PBEsol gives InBNAs (R3m) (on the lattice of InBNP) a bulk modulus K of 166 GPa.
MACE-MPA-0+D3(BJ) (machine-learned potential) predicts that ordered Ga₀.₂Al₀.₈As (Imm2, No. 44) has a bulk modulus K of 87 GPa.
PET-OMAD-S (machine-learned potential) gives Ge₁₁C (Cm, No. 8) a bulk modulus K of 72 GPa.
SevenNet-l3i5 (machine-learned potential) predicts that MoWO₅ (Amm2, No. 38) has a bulk modulus K of 173 GPa.
MACE-MPA-0 (machine-learned potential) predicts that MoTaN₂ (P6₃/mmc, No. 194) has a bulk modulus K of 423 GPa.
PET-OMat-S (machine-learned potential) predicts that L12 TiPd₃ has a bulk modulus K of 168 GPa.
MACE-MPA-0 (machine-learned potential) predicts that ordered Sn₀.₅Si₀.₅C (P3m1, No. 156) (lattice parameters set to PbSiC₂ values) has a bulk modulus K of 104 GPa.
GFN1-xTB (tight binding) gives PbGeSi₁₄ (P4̄m2, No. 115) a bulk modulus K of 75 GPa.
EAM (force field) predicts that Fe3AuNi8 (Pmmm) has a bulk modulus K of 149 GPa.
MACE-MPA-0 (machine-learned potential) predicts that antiperovskite Ca3PbO (Pm-3m) has a bulk modulus K of 53 GPa.
PET-OMat-S (machine-learned potential) predicts that TaNbN2 (Pm) has a bulk modulus K of 292 GPa.
PET-MAD-S 1.6 (machine-learned potential) gives ordered Si₁.₅Ge₀.₅C (Cm, No. 8) a bulk modulus K of 151 GPa.